Cu3TaTe4 (space group P-43m) / DFT-HSE06 / calculated electronic band gap 1.73 eV
NaAgZn4Sc2O8 (space group R-3m) / DFT-HSE06 / calculated electronic band gap 2.97 eV
HfSe2S (space group P21/m) / DFT-HSE06 / calculated electronic band gap 1.07 eV
CdZnS2 (space group P-4m2) / DFT-HSE06 / calculated electronic band gap 2.54 eV